amorphous Ga-Zn-O with Ga:Zn = 1:5, Zn atom (bonded to 4 O; 3.84 Å from the defect) at an O vacancy holding one H (charge +1; as H on metal; the missing O was bonded to 1 Ga and 2 Zn; nearest metals Zn at 1.7 Å, Zn at 1.9 Å, Ga at 2.4 Å, Zn at 2.8 Å and Zn at 2.8 Å) by LAK on r2SCAN geometries (remark: such values missed their lab check; a learned potential made the glass) => ⁶⁷Zn quadrupolar coupling constant C_Q -15.6 MHz
amorphous Ga-Zn-O with Ga:Zn = 1:2, Zn atom (bonded to 5 O; to 4 O without the defect; 2.52 Å from the defect) at an O vacancy holding two H (charge +2; as one H on metal and a hydroxyl; the missing O was bonded to 1 Ga and 3 Zn; nearest metals Ga at 1.7 Å, Zn at 2.3 Å, Zn at 2.8 Å, Zn at 3.0 Å and Zn at 3.4 Å) by LAK on r2SCAN geometries (remark: such values missed their lab check; a learned potential made the glass) => ⁶⁷Zn quadrupolar coupling constant C_Q 18.8 MHz